## rhombohedral YLuSe2F2 (R-3m), ε_biax = -0.8% in the (0001) plane
r2SCAN+D3(BJ) results
directionally averaged hole effective mass (harmonic mean): 0.425 m_0

## Ba2PbSn3O9 (P4/mmm), +3% uniaxial strain along [100], other dimensions held
GGA-PBE results
remark: doubtful
directionally averaged hole effective mass (harmonic mean): 1.172 m_0

## cubic Ba2ZrTiO6 (Fm-3m)
GGA-PBE results
directionally averaged hole effective mass (harmonic mean): 1.201 m_0

## ZnSiP2 (I-42d), on the lattice of ZnGeP2
r²SCAN results
directionally averaged hole effective mass (harmonic mean): 0.282 m_0
G_VRH: 57.12 GPa
Hill Young's modulus E_H: 136.5 GPa
stiffness matrix element C11: 128.0 GPa
stiffness matrix element C12: 45.72 GPa
experiment: unstrained ZnSiP2 (I-42d): hole mass 0.4 m_e (300 K, Hall effect)